First-principles data

compound, symmetry, case, functional, remark, result
orthorhombic HfO2, Pca21, "fluorine–yttrium complex (F(O)–Y(Hf)), charge -1, spin 1/2, on the O site with 3 Hf at a mean 2.10 Å, about C1 symmetry, nucleus: Hf with 7 O at 2.04 to 2.27 Å, 5.75 Å from the atom with the most spin", DFT-HSE06, "hardly checked against measurements for such a metal; this charge is never the stable one; the electron may be partly the host's own; the orbital term is left out, and may be large; the isotropic part lacks core polarization", isotropic ¹⁷⁷Hf hyperfine coupling a 14.8 MHz; axial ¹⁷⁷Hf hyperfine coupling b (A∥ = a + 2b) 0.40 MHz
cubic Al3Sc, Pm-3m, "vacancy-mediated zirconium diffusion, begun from Zr on an Al site and an Al vacancy, lowest pair configuration with Zr relocated to an Sc site", optB86b-vdW on r2SCAN geometries, not checked against measurements; an upper bound; activation energies built on it missed their lab check, migration barrier (in all three dimensions) 1.48 eV; top of the highest hop in which the guest moves (above the lowest guest-vacancy pair) 0.86 eV
"hydroxylated wurtzite ZnO(0001), with 5.6 bridging OH per nm²", -, "O atom (in CH4GaO; bonded to H and Ga, and to Zn of the surface) of the adsorbed product of the step O-GaMe2* + H2O → O-GaMe(OH)* + CH4 (earlier: GaMe3 binds at O-H and loses Me as CH4), coverage 0.92 per nm²", r2SCAN on r2SCAN+rVV10 geometries, the slab has an unscreened polarization field; the product may have lower forms, "Bader charge of O (ground state) -1.29 e; Bader charge of O (with the core hole, counting its charge) -0.81 e; adsorbate's gain of Bader electrons with the core hole (which overstates the charge transfer) 0.25"
H-Ge(111) surface with each top Ge atom singly terminated, -, "etch step (*Ge)SiCl3 + HCl(g) → *GeH + SiCl4(g) (HCl breaking the last Si-Ge back bond), supercell cross-section 1.25 nm²", HSE06-D3(BJ)//r2SCAN+rVV10 with a ωB97M-V cluster correction, not checked against measurements, "adsorption energy before reaction (negative if bound) -0.21 eV; reaction energy (from the separated reactants to the separated products) -0.19 eV; reaction energy (from the separated reactants to the adsorbed products, before desorption) -0.55 eV; desorption energy of the gaseous product 0.36 eV"
a single Al adatom at a B step (with a triangular microfacet) of Pd(111), -, -, transition-state theory on r2SCAN+rVV10 with PBEsol's prefactor, "this method missed its lab check on barriers; the adatom is metastable, as it's lower once it enters or rearranges the surface; the slab's magnetism may be an artefact; the prefactor is assumed, and may be tenfold off; only a scale, as the barrier is under 3 kT", rate per path of descending the step by exchange (250 °C) 4.5e+11 s⁻¹; rate per path of descending the step by exchange (400 °C) 7.3e+11 s⁻¹
gaseous Si(NEt2)2, -, name: bis(diethylamido)silicon, binary-encounter-Bethe (BEB) theory on Hartree-Fock orbitals with an ωB97M-V threshold, this method missed its lab check, peak total electron-impact ionization cross section 28.8 Å²
trigonal Pd2Al3, P-3m1, "freestanding 3.1 nm (0001) film, 30-atomic-layer slab, both surfaces Al-terminated, unrelaxed spacing of 1.02 Å to the subsurface Pd layer, T = 300 K, transport along [1-100]", PBEsol + non-self-consistent spin-orbit coupling on rescaled r2SCAN geometries, not checked against measurements, ballistic conductance per width 21.6 G₀/nm; ballistic conductance per cross-sectional area 0.543 ×10¹⁵ S/m²; ratio to the bulk's ballistic conductance per area 0.958; ratio to the bulk's conductivity (at the same constant relaxation time) 0.895
clean GaAs(001)-β2(2×4), -, "reaction Sb(CH3)3(g) → Sb(CH3)2* + CH3* (dissociative adsorption) at the two atoms of one dimer (bare As and bare As), the dimer is a top one, 2.55 nm² cell", RPBE//r2SCAN+rVV10, not checked against measurements; the adsorbed state is at another site, adsorption energy before reaction (negative if bound) -0.21 eV
cubic Ta, Im-3m, substitutional osmium (Os(Ta)), optB86b-vdW on r2SCAN geometries, not checked against measurements, solution energy (against bulk Os) -1.21 eV
isolated Mg adatom on clean anatase TiO2(101), -, -, HSE06+D3(BJ)//r2SCAN+rVV10, "the same calculation in r2SCAN+rVV10 missed its lab check on metal adatoms; the adatom is metastable, as it's lower once it enters or rearranges the surface; it lies within the top layers, so is no ordinary adatom; the program warned about an electronic state", adsorption energy from the free atom (negative if bound) -2.587 eV
corundum (Al2O3), -, "lanthanum–yttrium complex (La(Al)–Y(Al)), charge +2, spin 1, about C1 symmetry, nucleus: La with 10 O at 2.14 to 2.97 Å, part of the defect, 4.21 Å from the atom with the most spin", DD-PBE0 on HSE06 geometries, -, net spin on the atom (in its Voronoi cell) 0.043 electrons
a shorted capacitor of polar (Pca21) Hf0.5Zr0.5O2 (111) between Ir(111) electrodes, -, "6 cation planes thick, ordered alloy, fcc Ir strained to fit the film, abrupt single-domain model, polarization counted from cubic fluorite, with 1/2 O added for each outermost cation at its top interface, polarized away from the top interface, planes counted from the interface that the polarization points away from", r2SCAN+rVV10, not checked against measurements, mean cation Bader charge in cation plane 1 2.65 e; mean cation Bader charge in cation plane 2 2.67 e; mean cation Bader charge in cation plane 3 2.67 e; mean cation Bader charge in cation plane 4 2.67 e; mean cation Bader charge in cation plane 5 2.67 e; mean cation Bader charge in cation plane 6 2.56 e
gaseous MoO2(NMe2), -, name: (dimethylamido)dioxomolybdenum, binary-encounter-Bethe (BEB) theory on G0W0 levels//ωB97X-D3(BJ), not checked against measurements, total electron-impact ionization cross section at 10 eV 0.122 Å²; total electron-impact ionization cross section at 12 eV 0.641 Å²; total electron-impact ionization cross section at 15 eV 2.15 Å²; total electron-impact ionization cross section at 20 eV 5.50 Å²; total electron-impact ionization cross section at 30 eV 10.4 Å²; total electron-impact ionization cross section at 50 eV 14.8 Å²
hexagonal MoC, P-6m2, "interstitial fluorine diffusion, via kick-out of C by F, along the fastest diffusion direction, [001]", r2SCAN + harmonic transition-state theory, "not checked against measurements; most of the impurity would be trapped at vacancies, so a measured diffusivity would be lower", log10 of the diffusivity in m²/s (100 °C) -41.8; log10 of the diffusivity in m²/s (400 °C) -26.0; log10 of the diffusivity in m²/s (800 °C) -18.7; activation energy of diffusion (Arrhenius slope at 400 °C) 2.61 eV; log10 of the diffusion prefactor D0 in m²/s (400 °C) -6.4
H12Si108 model of a-Si:H with 10% H, -, "reaction Si-H + HBr → Si-Br + H2 of one molecule with one Si-H bond, one 1.49 Å site chosen for a low transition-state energy, attacked Si having nearest neighbours H (1.49 Å) and Si (2.37, 2.42, 2.48 Å), leaving H having 1 Si", transition-state theory on r2SCAN+rVV10, "not checked against measurements; a learned potential made the glass; other bonds change too; the highest of 3 saddles; a higher saddle may lie on the way; the gap nearly closes, so one determinant may be unreliable; no tunnelling or back reaction", "log10 of the prefactor in s⁻¹ (including the zero-point term, 25 °C) 14.2; log10 of the rate constant in s⁻¹ (once the molecule is beside the bond, 400 °C) 11.2; log10 of the prefactor in s⁻¹ (including the zero-point term, 400 °C) 14.4; log10 of the rate constant in s⁻¹ (once the molecule is beside the bond, 900 °C) 12.8; log10 of the prefactor in s⁻¹ (including the zero-point term, 900 °C) 14.6"
beta-Si3N4, P63/m, "aluminum–silicon complex (Al(Si)–Si(N)), charge +1, spin 1/2, on the N site with 3 Si at a mean 1.73 Å, about C1 symmetry, nucleus: N with 2 Si at 1.68 to 1.71 Å and 1 Al at 1.79 Å, 2.67 Å from the atom with the most spin", PBEsol on HSE06 geometries, "this charge is never the stable one; the sign means little, as η is near 1", quadrupole coupling eQVzz/h of ¹⁴N -0.94 MHz